DFT results

- a-InGaZnO4 at a low density of 5.53 g/cm³, O atom (bonded to 2 In, 1 Ga and 1 Zn; 3.28 Å from the defect) at interstitial H (charge -1; as a hydroxyl; nearest metals Zn at 2.4 Å, Zn at 2.6 Å, In at 2.8 Å, Zn at 3.2 Å and In at 3.3 Å): DFT (r2SCAN) (remark: such values missed their lab check; a learned potential made the glass; metals trap two of the electrons, and in HSE06 such forms are almost never as stable as charge +1) nuclear quadrupole coupling constant C_Q of ¹⁷O 3.73 MHz, asymmetry parameter of the nuclear quadrupole interaction 0.18